At the G0W0+BSE level, NaH₃N₃C₃O₃Cl (space group R3m) (-1.5% biaxial strain in the (0001) plane) shows a binding energy of the lowest direct exciton of 3.642 eV, an energy of the lowest bright exciton of 7.431 eV and a refractive index at 589 nm with excitons of 1.558.